{"compound": "CdMgZnS3", "space_group": "Pm", "method": "DFT-PBEsol", "mean electron effective mass [m_e]": 0.18}
{"compound": "Ba3Se2Po (11-20) surface", "space_group": "P-3m1", "system": "9.5 Å film", "method": "DFT-PBEsol", "electron affinity [eV]": 2.3}
{"compound": "Pd4Cu3As", "space_group": "I4/mmm", "system": "neutral arsenic monovacancy, 32-atom cell, from the pure elements", "method": "DFT-PBEsol", "formation energy [eV]": 1.6}
{"compound": "Hf2TiSe4Te2", "space_group": "C2/m", "system": "lanthanum atom occupying a hafnium lattice site, 1 in 6", "method": "DFT-r2SCAN", "remark": "doubtful: it includes the strain energy of another functional's geometry", "substitution energy [eV]": -0.1}
{"compound": "WAlC2", "space_group": "P3m1", "system": "nitrogen atom occupying a carbon lattice site (next to 1 Al and 3 W), 1 in 18", "method": "BLYP", "density of states within about 0.4 eV of the Fermi level [states/eV per atom]": 0.389}
{"compound": "Hf2Nb2TiC5", "space_group": "R3m", "method": "r2SCAN+rVV10", "density of states within about 0.4 eV of the Fermi level [states/eV per atom]": 0.270}
{"compound": "Sb4Te4SeS3", "space_group": "P1", "method": "DFT-PBEsol", "transverse speed of sound in a polycrystal [km/s]": 1.444, "elastic Debye temperature [K]": 157.1}
{"compound": "TaWCr4", "space_group": "F-43m", "system": "neutral tantalum monovacancy, 24-atom cell", "method": "r2SCAN+rVV10", "density of states within about 0.4 eV of the Fermi level [states/eV per atom]": 0.846}
{"compound": "Rh9BiP5", "space_group": "P2", "system": "far pair", "method": "DFT-r2SCAN", "density of states within about 0.4 eV of the Fermi level [states/eV per atom]": 0.398}
{"compound": "A15 Ta3Au", "system": "niobium atom occupying a gold lattice site, 1 in 8", "method": "r2SCAN+SOC", "substitution energy [eV]": -0.3}
{"compound": "TiCo3 (0001) surface", "space_group": "P63/mmc", "system": "10.3 Å film", "method": "DFT-r2SCAN", "remark": "doubtful", "density of states within about 0.2 eV of the Fermi level [states/eV per atom]": 0.821, "spin polarisation near the Fermi level [%]": -72.51, "largest spin moment on one atom [μB]": 1.579}
{"compound": "AlB2-type TaB2", "space_group": "P6/mmm", "system": "Hf substituting for Ta, 1 in 8", "method": "DFT-PBEsol", "remark": "doubtful", "substitution energy [eV]": -1.1}
{"compound": "Cr2TeO6", "system": "film with its surfaces parallel to the (001) planes, about 9 Å thick, with S for the outermost O", "method": "HSE12s", "calculated band gap [eV]": 0.0}
{"compound": "Ba8SiGeBr8", "space_group": "P-1", "method": "DFT-HSE06", "volume [Å³/atom]": 44}
{"compound": "gamma′-TaCo3", "system": "aluminum atom occupying a tantalum lattice site, 1 in 8", "method": "rVV10", "substitution energy [eV]": 0.5}
{"compound": "MnFe2Rh9", "space_group": "P4/mmm", "method": "r2SCAN+rVV10", "remark": "not the ground state", "density of states within about 0.4 eV of the Fermi level [states/eV per atom]": 1.112, "spin polarisation near the Fermi level [%]": 16.01, "largest spin moment on one atom [μB]": 3.819}
{"compound": "In2SnO5 (001) surface", "space_group": "Cmcm", "system": "10.5 Å film", "method": "r2SCAN+rVV10", "electron affinity [eV]": 5.4}
{"compound": "V5RuSi2", "space_group": "P-4m2", "system": "neutral Ru vacancy, 32-atom cell, from the pure elements", "method": "DFT (LDA)", "remark": "doubtful: it includes the strain energy of another functional's geometry", "formation energy [eV]": 4.1}
{"compound": "LaNiRuGe2", "space_group": "I-4m2", "system": "neutral germanium-on-ruthenium antisite defect, 25-atom cell, from the pure elements", "method": "DFT-PBEsol", "formation energy [eV]": 0.7}
{"compound": "TaW2Mo", "space_group": "Fm-3m", "system": "neutral W vacancy, 32-atom cell", "method": "BEEF-vdW", "density of states within about 0.4 eV of the Fermi level [states/eV per atom]": 0.579}
{"compound": "filled skutterudite CaFe4Sb12", "system": "silicon atom occupying an antimony lattice site, 1 in 24", "method": "DFT-r2SCAN", "remark": "doubtful", "lattice constant a [Å]": 9.151, "mean distance from the doped site to its 2 nearest neighbours [Å]": 2.428, "change in volume per atom [%]": -0.289}
{"compound": "La2NiGaSi2", "space_group": "Imm2", "method": "DFT-PBEsol", "volume [Å³/atom]": 21}
{"compound": "TaNiGa", "system": "film with its surfaces parallel to the (110) planes, about 12 Å thick, with Sn for the outermost Ga", "method": "r2SCAN-L", "work function [eV]": 4.1}
{"compound": "KRbAsOF5", "space_group": "Imm2", "method": "DFT (LDA)", "remark": "doubtful", "hole mass (harmonic mean over directions) [m_e]": 2.394}
{"compound": "SrY4Se5 (110) surface", "space_group": "C2/m", "system": "7.7 Å film", "method": "rVV10", "remark": "doubtful: it includes the strain energy of another functional's geometry", "surface energy [J/m2]": 1.0}
{"compound": "BaSr5S2Te2Se2", "space_group": "Pm", "method": "rev-vdW-DF2", "remark": "doubtful: it includes the strain energy of another functional's geometry", "energy of mixing from Ba3STeSe and Sr3STeSe in the P2/m structure [meV/atom]": 10.61}
{"compound": "Ir5Rh4 (001) surface", "space_group": "Immm", "system": "5.7 Å film", "method": "rev-vdW-DF2", "work function [eV]": 5.6}
{"compound": "In4Ga4Te7I", "space_group": "Cm", "system": "close pair", "method": "DFT-HSE06", "remark": "doubtful: it includes the strain energy of another functional's geometry", "interaction energy of the pair (negative for attraction) [eV]": 0.281}
{"compound": "Mg4Zn4S5Se3", "space_group": "P3m1", "system": "indium atom occupying a zinc lattice site (site 4 of 4), 1 in 12", "method": "DFT-PBEsol", "remark": "doubtful", "net spin moment of the cell [μB]": 0.102, "largest spin moment on one atom [μB]": 0.023}
{"compound": "Ga3NP2", "space_group": "Imm2", "system": "selenium atom occupying a phosphorus lattice site, 1 in 10", "method": "r2SCAN+D3(BJ)-ATM", "calculated widest gap near the Fermi level [eV]": 0.730, "calculated gap between filled and empty levels [eV]": 0.000}
{"compound": "MgNi3", "space_group": "P63/mmc", "method": "PBEsol+DMFT", "largest lasting moment of a d shell in the paramagnet [μB]": 0.223, "largest instantaneous moment of a d shell [μB]": 0.971, "mass enhancement of the quasiparticles": 1.994}
{"compound": "NbAu2", "space_group": "P6/mmm", "system": "(10-10) surface, 8.0 Å film", "method": "HSEsol+SOC", "density of states within about 0.2 eV of the Fermi level [states/eV per atom]": 0.633}